* zinc-blende SiGe (#216), defect pair of a vacant Ge site and a vacant Si site, an ordered alloy, charge -1, spin 1/2, about C1 symmetry, nucleus: Ge with 3 Si at 2.39 to 2.41 Å, with the most spin: PBEsol on HSE06 geometries (remark: the ground state is unsure; sensitive to the k-mesh; rough, as it's sensitive to the k-mesh; the isotropic part lacks core polarization) ⁷³Ge Fermi contact hyperfine interaction -39.3 MHz, ⁷³Ge axial hyperfine parameter b (defined by A∥ = a + 2b) -4.55 MHz
* initially bare Al(100), after adsorbing 25.1 O per nm², reaction H2O(g) → O(surface) + H2(g), 1.27 nm² cell: r²SCAN+rVV10 (remark: this method missed its lab check; a rebuilt layer, which a real surface needn't reach) average ΔE of reaction over the coverage range from zero to the present coverage -2.76 eV
* AlF on Al-terminated gamma-TiAl(110): r²SCAN+rVV10//rev-vdW-DF2 (remark: the same calculation in rev-vdW-DF2 missed its lab check on binding energies; the slab's lower magnetic state isn't used) Gibbs free energy change on adsorption (harmonic) at 200 °C and 10 Pa -1.47 eV, Gibbs free energy change on adsorption (harmonic) at 300 °C and 10 Pa -1.25 eV, Gibbs free energy change on adsorption (harmonic) at 400 °C and 10 Pa -1.02 eV
* gaseous Al(acac), name: (acetylacetonato)aluminium: ωB97X-D3(BJ) distance from the aluminum centre to a ligand oxygen atom 1.901 Å, angle subtended at Al by two O atoms 88 deg
* sinoite (Si2ON2), Au dopant on a Si site: r²SCAN with HSE06 band edges (remark: spin-orbit coupling matters here, and is left out; less sure for a partly filled d or f shell; the host's gap may be too narrow) charge-state transition level (1+/0) referenced to the VBM 0.70 eV, donor ionization energy (1+/0) 5.91 eV, acceptor ionization energy (0/1−) 2.04 eV, charge-state transition level (0/1−) under the CBM 4.57 eV, charge-state transition level (1−/2−) referenced to the VBM 3.37 eV, charge-state transition level (1−/2−) under the CBM 3.24 eV
* HfO2 (Pca21), interstitial H next to interstitial O, charge 0, spin 1/2, about C1 symmetry, nucleus: O with 1 H at 0.99 Å and 3 Hf at 2.14 to 2.40 Å, part of the defect, 2.29 Å from the atom with the most spin: HSE06 (remark: this charge is never the stable one; the electron may be partly the host's own) integrated p spin density inside the atomic PAW sphere 0.013 electrons
* amorphous InGaZnO4 (cooled at 3 K/ps), O atom (bonded to 2 In, 1 Ga and 1 Zn; 3.86 Å from the defect) (the lower in shift of 2 such) at interstitial H (charge +1; as a hydroxyl; nearest metals Ga at 2.3 Å, Ga at 2.4 Å, In at 2.6 Å, Ga at 3.0 Å and Ga at 3.0 Å): r2SCAN (remark: not checked against measurements; a learned potential made the glass; without the cell's charged background, about 0.2 eV higher per unit of positive charge; with the core hole its sign may differ) O 1s XPS binding energy shift (initial-state approximation) referenced to the mean of all O sites in the defect-free film 0.25 eV, initial-state ΔBE(O 1s) vs. the same atom without the defect 0.07 eV
* GaN, Ge dopant on a N site, charge +1, spin 1, about C3v symmetry, nucleus: Ga with 4 N at 1.94 to 1.97 Å, 3.69 Å from the atom with the most spin, mean of 6 alike: r²SCAN on HSE06 geometries (remark: the isotropic part lacks core polarization; in a test radical the isotropic part was over 25% off the all-electron value) gallium-69 contact hyperfine constant -4.69 MHz, anisotropic part (A∥ − a_iso)/2 of the ⁶⁹Ga hyperfine interaction 0.26 MHz
* CoCp2 adsorbed on Si(100)-(2×1), with one OH and one H on each dimer, and every OH on the same side of the row, adsorbed as the whole molecule, 0.85 per square nanometre: HSE06-D3//r²SCAN+rVV10 (remark: not checked against measurements; the gap nearly closes, so it's sensitive to the cell and method) adsorption energy E_ads (negative = exothermic) -0.64 eV
* AlN(0001) with a mixed 3:1 NH2:NH3 termination, one group on every top Al atom, reaction N-H* + hexyne → N-(hexyne·H)* (hexyne = 3-hexyne), 1.00 nm² supercell, gas pressure 10 Pa: transition-state theory on ωB97M-V//r²SCAN+rVV10 (remark: r2SCAN+rVV10 missed its lab check on sticking probabilities; a higher saddle may lie on the way; a lower path may exist; the polar slab has an unscreened field; the product can fall back, so it assumes a further step that takes 1 s) log10 of net reaction events per site per second at 150 °C, disregarding competing reactions -20.9, log10 of net reaction events per site per second at 250 °C, disregarding competing reactions -17.1, log10 of net reaction events per site per second at 350 °C, disregarding competing reactions -14.6, log10 of net reaction events per site per second at 450 °C, disregarding competing reactions -13.0
* bond-breaking attack by aqueous HF2⁻, with NH4⁺ present, on the Si–O bond of the low-k SiOCH model cluster Si(OSiH3)2(CH3)–OSiH3, 3 additional explicit water molecules, 1 M preassociated etchant, associative pathway: r²SCAN-D4/SMD//B3LYP-D4 (remark: this method missed its lab check; the change with temperature is unreliable) log10 of the Eyring rate constant per bond (s⁻¹) at 80 °C and 1 M preassociated etchant 1.8
* SiH3(OH) bound to hydroxylated α-Al2O3(0001), areal density of bridging OH 15.3/nm², adsorbed as the whole molecule, 0.73 per square nanometre: RPBE-D3//r²SCAN+rVV10 (remark: not checked against measurements) adsorption energy E_ads (negative = exothermic) -0.80 eV
* borophosphosilicate glass with a 3:2:14 molar ratio of boron to phosphorus to silicon (model composition Si28B6P4O75), reaction B-O + NH3 → B-NH2 + H-O of one molecule with one B-O bond, single site picked for low TS energy, d(B–O) = 1.37 Å, attacked B coordination 3 O, leaving O coordination 1 B + 1 Si, ∠B–O–Si = 144°: r²SCAN+rVV10 (remark: this method missed its lab check on reaction energies; the glass is a bond-switching model) reaction energy ΔE referenced to the isolated molecule and the bare glass, negative if favorable 0.23 eV
* polar orthorhombic (Pca21) Hf0.5Zr0.5O2 with Zn on 3.12% of the cation sites and compensating vacancies on 1.56% of the O sites, zero stress, single Zr16Hf15ZnO63 SQS cell, homogeneous polarization switching with polar and spacer layers interchanged: r2SCAN (remark: not checked against measurements; another path to the same state is lower) energy barrier for polarization reversal 75.3 meV per formula unit
* the reaction Mo((CH3)3CNH)(NH)* → Mo((CH3)3CN)(NH)* + H* on Mo/N-terminated β-Mo2N(001): harmonic transition-state theory on r²SCAN+rVV10//rev-vdW-DF2 (remark: the same calculation in rev-vdW-DF2 missed its lab check on barriers; the barrier may be too low, as DFT didn't follow the whole path) base-10 logarithm of the forward reaction rate constant in s⁻¹ at 200 °C 5.9, base-10 logarithm of the forward reaction rate constant in s⁻¹ at 300 °C 7.2, base-10 logarithm of the forward reaction rate constant in s⁻¹ at 400 °C 8.1
* Ni/Si-terminated NiSi(111) with one Ni atom 0.5 Å below the surface replaced by Ga, b < a < c setting: r²SCAN+rVV10 on rescaled rev-vdW-DF2 geometries (remark: the same calculation in rev-vdW-DF2 missed its lab check on pure metals; a host atom moved far off its site) formation energy of substitutional Ga on the Ni site relative to GaH3(g) − 3/2 H2(g) and ferromagnetic Ni(s) -1.06 eV, energy change on moving the impurity to this site from an equivalent site 4.0 Å below the surface -1.94 eV
* the aqueous cleavage of the Si-N bond of Si(CH3)(NH2)2-NHSiH3 (a cluster model of SiCN) by water (helped by H3PO4), 3 further explicit waters, etchant at 1 mol/L, associative path: LC-ωPBE-D3(BJ)/SMD//B3LYP-D4 (remark: this method missed its lab check; probably overstates the barrier, as another protonated group would leave first; ωB97M-V's Si-N barriers are far below those from measured etch rates) Gibbs free energy of activation ΔG‡ at 25 °C for the greatest climb from the reactants or any previously reached minimum 45.6 kJ mol⁻¹, base-10 logarithm of the per-bond Eyring rate in s⁻¹ at 25 °C and an etchant concentration of 1 mol L⁻¹ 4.8
* amorphous Ga2O3 (a-Ga2O3), Ga atom (bonded to 5 O at 1.81 to 2.15 Å), defect-free quenched configuration #3: LAK on r²SCAN geometries (remark: such values missed their lab check; a learned potential made the glass) gallium-71 quadrupolar coupling C_Q -24.1 MHz
* amorphous gallium-zinc oxide (1:5 Ga:Zn), Zn atom (with a share of the trapped electrons; neighbours O at 2.05, 2.07 and 2.21 Å; nearest metal Zn at 2.50 Å; 2.33 Å from the defect) at interstitial H (charge -1; as a hydroxyl; nearest metals Zn at 2.3 Å, Zn at 2.4 Å, Ga at 2.5 Å, Zn at 2.5 Å and Zn at 2.6 Å): HSE06 on r²SCAN geometries (remark: such values missed their lab check; a learned potential made the glass; it may ionize in a larger cell; metals trap two of the electrons, and in HSE06 such forms are almost never as stable as charge +1; includes a lasting rearrangement of the glass) zinc-67 quadrupolar coupling C_Q 22.6 MHz, EFG asymmetry parameter η 0.82
* one N atom replacing one O atom in a-In2O3, O site, originally CN = 4 with r(O–In) = 2.12, 2.13, 2.26, 2.36 Å: r2SCAN (remark: a learned potential made the glass; not checked against measurements, and a related check on crystals missed; one site in one model) energy of the oxygen vacancy filling reaction with half a molecule of N2 (defect charge 0 unfilled and -1 filled, Fermi level at the conduction band minimum, negative if favoured) 0.91 eV, energy of the oxygen vacancy filling reaction with half a molecule of N2 (defect charge +2 unfilled and -1 filled, Fermi level at the conduction band minimum, negative if favoured) 1.64 eV
* the gas-phase dissociative ionization e⁻ + Co(CO)2 → Co(CO)⁺ + CO + 2 e⁻: CCSD(T)//ωB97X-D3(BJ) (remark: not checked against measurements; a large triples correction) 0 K thermochemical threshold energy 8.88 eV
* the gas-phase dissociation RhH⁺ → Rh + H⁺: ωB97M-V//ωB97X-D3(BJ) (remark: not checked against measurements; a ground state's spin is unsure; an atom's spin-orbit lowering may be too small) D(0 K) 8.18 eV
* anatase (TiO2), vanadium dopant on a Ti site, q = +1: r2SCAN (remark: such values missed their lab check) initial-state contribution to the O 1s XPS binding-energy shift from the pristine crystal, averaged over 2 atoms 1.8 Å from the defect centre 0.51 eV, O 1s BE(defective) − BE(pristine), initial state only, 2-atom mean for the lower-valued of 2 kinds of site at 1.9 Å from the defect centre 0.18 eV, mean O 1s BE shift vs. defect-free bulk in the initial-state approximation (2 atoms 1.9 Å from the defect centre, higher-valued of 2 groups at this distance) 0.36 eV, initial-state contribution to the O 1s XPS binding-energy shift from the pristine crystal, averaged over 2 atoms 3.8 Å from the defect centre 0.07 eV, initial-state contribution to the O 1s XPS binding-energy shift from the pristine crystal, averaged over 2 atoms 4.2 Å from the defect centre 0.16 eV
* isolated neutral V–Sb atom pair, lowest state found, impact parameter b = 0, vs. Ecm: scalar-relativistic ωB97M-V (remark: not checked against measurements) distance of closest approach r0 at E = 1 eV 1.972 Å, distance of closest approach r0 at E = 3 eV 1.866 Å, distance of closest approach r0 at E = 10 eV 1.660 Å, distance of closest approach r0 at E = 30 eV 1.414 Å, distance of closest approach r0 at E = 100 eV 1.126 Å, distance of closest approach r0 at E = 300 eV 0.855 Å